Calculated properties

The (111) surface of PtAg3 (Pm-3m) (6.9 Å film) was studied in EAM (force field), where its surface energy equals 1.2 J/m².